{"compound": "TaN", "space_group": "No. 187", "system": "freestanding (0001) thin film (t = 0.72 nm), conduction along [11-20] at 300 K, ordered array of 6.7 nitrogen adatoms per nm² on the upper face of 5 atomic layers ending in tantalum on both sides", "method": "PBEsol + non-self-consistent spin-orbit coupling on rescaled r2SCAN geometries", "remark": "not checked against measurements", "ballistic conductance per width (Fermi level shifted by -0.2 eV) [G₀/nm]": 8.13, "ballistic conductance per width (Fermi level shifted by -0.1 eV) [G₀/nm]": 7.83, "ballistic conductance per width (Fermi level shifted by +0.1 eV) [G₀/nm]": 6.93, "ballistic conductance per width (Fermi level shifted by +0.2 eV) [G₀/nm]": 6.81}
{"compound": "the reaction CH3* → CH2* + H* on Ni/Si-terminated NiSi(010) (axes b < a < c)", "method": "optB88-vdW//rev-vdW-DF2", "remark": "not checked against measurements", "reaction energy (each species adsorbed separately) [eV]": -0.01}
{"compound": "CsCl-type NiAl(110) / 4 atomic planes of bcc Mo(110) / CsCl-type NiAl(110) junction", "system": "layers named in order from the bottom, domain matching 4:6:4 in surface cells, strain within 2.5%, close-packed rows offset in azimuth by 16° then 16° relative to the preceding layer", "method": "PBEsol + Landauer transport", "remark": "the same calculation in r2SCAN missed its lab check on sharp joins of pure metals; an idealized interface", "specific resistance [fΩ m²]": 1.73, "mean electron reflection probability [%]": 64.6, "Landauer conductance per area [×10¹⁵ S/m²]": 0.3745}
{"compound": "TiN(111):NH (one NH in each N site of the next layer to grow)", "system": "H2 adsorbed, supercell area of 0.93 nm²", "method": "r2SCAN+rVV10", "change in the cell's dipole moment on adsorption (positive if its positive end points outward) [e Å]": -0.01, "change in work function on adsorption [eV]": 0.01, "zero-point correction to the adsorption energy [eV]": 0.05, "harmonic entropy of adsorption (250 °C, 1 bar) [J/(mol K)]": -71}
{"compound": "pristine Mo(110)", "system": "surface Mo atom (bonded to H and 10 Mo, and to C and Hf of the adsorbate; 0.1 Å above the adsorbate-free surface's top heavy atom; one of 2 alike) beside reacted HfCp2Cl2 (split into C10H9ClHf (on Mo), H (on Mo) and Cl (on Mo)), θ = 0.89 nm⁻²", "method": "PBEsol ΔSCF on r2SCAN+rVV10 geometries", "remark": "its lab check passed, but had no case like this; other products may be lower", "core-level Mo 3d5/2 binding energy (from the Fermi level, calibrated to one measured line) [eV]": 227.78, "core-level Mo 3d5/2 binding-energy shift (relative to the substrate's own line) [eV]": -0.12}
{"compound": "neutral Ca atom interacting with a neutral Cs atom in vacuum", "system": "lowest-lying state found, central collision (b = 0), energy in the centre-of-mass frame", "method": "scalar-relativistic CCSD(T)", "remark": "not checked against measurements", "distance of closest approach (at 1 eV) [Å]": 3.144, "distance of closest approach (at 3 eV) [Å]": 2.492, "distance of closest approach (at 30 eV) [Å]": 1.578, "distance of closest approach (at 100 eV) [Å]": 1.193, "distance of closest approach (at 300 eV) [Å]": 0.887, "distance of closest approach (at 1000 eV) [Å]": 0.612}
{"compound": "5-cation-layer free-standing (111) slab of cubic P-43m HfO2", "system": "2 O per face in a 44 Å² surface unit cell, each replaced with 2 F", "method": "r2SCAN+rVV10", "remark": "not checked against measurements; the film left that phase as it relaxed, and what it became depends on the search; the bare film was held to its symmetry", "energy change from the bare film (per O replaced by 2 F, taking up HF and giving off H2O, negative if favorable) [eV]": -2.423}
{"compound": "Si(001)-(2×1), bare except at the reaction site", "system": "reaction CH2CH(CH3)2* → H* + CH2C(CH3)2(g) (β-hydride elimination; the group's β H atom goes to a surface Si atom that is two bonds from its site) at the two atoms of one dimer (Si-CH2CH(CH3)2 and Si-H), surface supercell of 2.36 nm²", "method": "transition-state theory on rev-vdW-DF2//r2SCAN+rVV10", "remark": "not checked against measurements; a state with two lone dangling bonds may have a lower, spin-polarized form; the products lie above the transition state", "log10 of the rate constant of crossing the barrier in s⁻¹ (400 °C)": 5.0, "log10 of the rate constant of crossing the barrier in s⁻¹ (600 °C)": 6.9, "log10 of the rate constant of crossing the barrier in s⁻¹ (800 °C)": 8.2, "log10 of the rate constant of crossing the barrier in s⁻¹ (1000 °C)": 9.0}